Calculated properties

At the r²SCAN level, Pt₅Rh₄Ru [P4/mmm, No. 123] shows an electronic density of states at the Fermi level N(EF) of 1.50 per eV per atom.
At the r²SCAN level, Cr2CoNi6 [Fmmm] shows a worst-axis resistivity scaling figure of merit ρ0 × λ of 12.5 ×10⁻¹⁶ Ω m² and a spin polarization of the current of 38 %.